Computed values

With HSE06 on r2SCAN geometries, we obtain for an O atom (bonded to 1 In, 1 Ga and 1 Zn; 3.26 Å from the defect) at an O vacancy (charge +2; the missing O was bonded to 2 In and 2 Ga; nearest metals In at 2.3 Å, Ga at 2.5 Å, In at 2.6 Å, Ga at 3.0 Å and Ga at 3.3 Å) in amorphous InGaZnO4 of low density (5.53 g/cm³) (remark: such values missed their lab check; a learned potential made the glass) a C_Q(¹⁷O) of 5.62 MHz.

With r2SCAN, we obtain for an O atom (bonded to 3 In and 1 Zn; 3.51 Å from the defect) at interstitial H (charge +1; as a hydroxyl; nearest metals Zn at 2.2 Å, Zn at 2.3 Å, In at 2.7 Å, In at 2.7 Å and In at 2.8 Å) in amorphous In-Ga-Zn oxide (In:Ga:Zn = 4:1:1) (remark: such values missed their lab check; a learned potential made the glass; includes a lasting rearrangement of the glass) a C_Q(¹⁷O) of 2.60 MHz and a η (EFG) of 0.71.

Calculations on an O atom (of a hydroxyl; neighbours Zn at 2.02 Å (which has 4 O), Zn at 2.09 Å (5 O), In at 2.17 Å (6 O); H at 0.996 Å; 1.0 Å from the defect) at interstitial H (charge +1; as a hydroxyl; nearest metals Zn at 2.4 Å, In at 2.6 Å, Zn at 2.6 Å, Ga at 2.7 Å and In at 2.8 Å) in non-crystalline In–Ga–Zn oxide with [In]:[Ga]:[Zn] = 2:1:1 with HSE06 on r2SCAN geometries (remark: such values missed their lab check; a learned potential made the glass; includes a lasting rearrangement of the glass) yield a C_Q(¹⁷O) of -3.72 MHz and a η (EFG) of 0.43.

Calculations on an O atom (bonded to 3 Ga; 3.15 Å from the defect) at interstitial H (charge -1; as a hydroxyl; nearest metals Ga at 2.5 Å, Ga at 2.5 Å, Ga at 2.8 Å, Ga at 3.0 Å and Ga at 3.0 Å) in Ga2O3 (amorphous) with HSE06 on r2SCAN geometries (remark: such values missed their lab check; a learned potential made the glass; metals trap two of the electrons, and in HSE06 such forms are almost never as stable as charge +1; includes a lasting rearrangement of the glass) yield a C_Q(¹⁷O) of 5.80 MHz.

With r2SCAN with semicore states, we obtain for an O atom (bonded to 4 In at 2.05 to 2.31 Å) in amorphous In2O3 (defect-free, quenched sample 3) (remark: such values missed their lab check; a learned potential made the glass) a C_Q(¹⁷O) of 2.35 MHz.

With r2SCAN with semicore states, we obtain for an O atom (bonded to 4 In at 2.16 to 2.25 Å) in amorphous InGaO_x (In/Ga = 1/1) (pristine structure from quench run 3) (remark: such values missed their lab check; a learned potential made the glass) a C_Q(¹⁷O) of 3.85 MHz.

With r2SCAN, we obtain for an O atom (bonded to 2 In, 1 Ga and 1 Zn at 1.92 to 2.30 Å) in non-crystalline In–Ga–Zn oxide with [In]:[Ga]:[Zn] = 4:2:3 (pristine structure from quench run 4) (remark: such values missed their lab check; a learned potential made the glass) a C_Q(¹⁷O) of 1.94 MHz and a η (EFG) of 0.46.

With LAK on r2SCAN geometries, we obtain for an O atom (bonded to 2 In and 1 Ga; 3.14 Å from the defect) at interstitial H (charge -1; as H on metal; nearest metals In at 1.8 Å, Zn at 1.9 Å, In at 2.3 Å, Ga at 2.5 Å and Zn at 3.4 Å) in non-crystalline In–Ga–Zn oxide with [In]:[Ga]:[Zn] = 5:1:3 (remark: such values missed their lab check; a learned potential made the glass; usually not the lowest form at this charge) a C_Q(¹⁷O) of 5.16 MHz.

With HSE06 on r2SCAN geometries, we obtain for an O atom (neighbours In at 2.08 Å (which has 6 O), In at 2.13 Å (5 O), In at 2.14 Å (6 O), In at 2.55 Å (6 O); 2.46 Å from the defect) at interstitial H (charge -1; as H on metal; nearest metals In at 1.9 Å, In at 2.0 Å, Ga at 2.8 Å, Ga at 3.0 Å and In at 3.3 Å) in non-crystalline In–Ga–Zn oxide with [In]:[Ga]:[Zn] = 2:2:1 (remark: such values missed their lab check; a learned potential made the glass; usually not the lowest form at this charge) a C_Q(¹⁷O) of 3.07 MHz and a η (EFG) of 0.20.

With LAK on r2SCAN geometries, we obtain for an O atom (bonded to 2 Ga and 1 Zn; 3.44 Å from the defect) at interstitial H (charge -1; as H on metal; nearest metals Ga at 1.5 Å, Zn at 2.6 Å, Ga at 3.0 Å, Ga at 3.0 Å and Ga at 3.1 Å) in non-crystalline In–Ga–Zn oxide with [In]:[Ga]:[Zn] = 1:3:2 (remark: such values missed their lab check; a learned potential made the glass; usually not the lowest form at this charge) a C_Q(¹⁷O) of 4.68 MHz.

With LAK on r2SCAN geometries, we obtain for an O atom (bonded to 4 In; 3.70 Å from the defect) at interstitial H (charge -1; as a hydroxyl; nearest metals In at 2.4 Å, In at 2.5 Å, In at 2.6 Å, In at 2.7 Å and In at 2.9 Å) in amorphous In-Ga-Zn oxide (In:Ga:Zn = 10:1:1) (remark: such values missed their lab check; a learned potential made the glass; the structure isn't a minimum in HSE06; it may ionize in a larger cell; metals trap two of the electrons, and in HSE06 such forms are almost never as stable as charge +1; includes a lasting rearrangement of the glass) a C_Q(¹⁷O) of 2.25 MHz.

Calculations on an O atom (bonded to 1 In and 3 Zn; 3.33 Å from the defect) at an O vacancy (charge 0; the missing O was bonded to 1 In and 3 Zn; nearest metals Zn at 1.7 Å, Zn at 1.8 Å, In at 2.0 Å, Zn at 2.4 Å and In at 3.3 Å) in amorphous In-Zn oxide (In:Zn = 1:3) with HSE06 on r2SCAN geometries (remark: such values missed their lab check; a learned potential made the glass) yield a C_Q(¹⁷O) of 1.95 MHz.

Calculations on an O atom (bonded to 2 In and 2 Ga; 2.51 Å from the defect) at an O vacancy holding one H (charge -1; as H on metal; the missing O was bonded to 1 In and 3 Ga; nearest metals In at 2.0 Å, Ga at 2.1 Å, Ga at 2.2 Å, Ga at 2.4 Å and Ga at 3.2 Å) in amorphous In-Ga oxide (In:Ga = 1:2) with r2SCAN (remark: such values missed their lab check; a learned potential made the glass; metals trap two of the electrons, and in HSE06 such forms are almost never as stable as charge +1) yield a C_Q(¹⁷O) of 2.44 MHz and a η (EFG) of 0.53.

Calculations on an O atom (bonded to 2 In, 1 Ga and 1 Zn; 2.60 Å from the defect) at an O vacancy (charge 0; the missing O was bonded to 3 In and 1 Ga; nearest metals In at 1.3 Å, Ga at 2.0 Å, In at 2.4 Å, In at 2.5 Å and Zn at 3.1 Å) in non-crystalline In–Ga–Zn oxide with [In]:[Ga]:[Zn] = 1:2:1 with HSE06 on r2SCAN geometries (remark: such values missed their lab check; a learned potential made the glass) yield a C_Q(¹⁷O) of 1.42 MHz.

Calculations on an O atom (bonded to 3 Ga and 1 Zn; 2.66 Å from the defect) at interstitial H (charge -1; as H on metal; nearest metals Zn at 1.6 Å, Ga at 2.6 Å, Ga at 2.7 Å, Ga at 3.1 Å and Ga at 3.1 Å) in amorphous In-Ga-Zn oxide (In:Ga:Zn = 2:3:1) with LAK on r2SCAN geometries (remark: such values missed their lab check; a learned potential made the glass; usually not the lowest form at this charge) yield a C_Q(¹⁷O) of -3.14 MHz.

Calculations on an O atom (bonded to 2 In and 1 Zn; 3.03 Å from the defect) at an O vacancy holding two H (charge +2; as one H on metal and a hydroxyl; the missing O was bonded to 1 In and 2 Zn; nearest metals Zn at 1.9 Å, In at 2.2 Å, Zn at 2.4 Å, In at 3.1 Å and Zn at 3.6 Å) in non-crystalline In–Ga–Zn oxide with [In]:[Ga]:[Zn] = 2:1:3 with LAK on r2SCAN geometries (remark: such values missed their lab check; a learned potential made the glass) yield a C_Q(¹⁷O) of 5.40 MHz.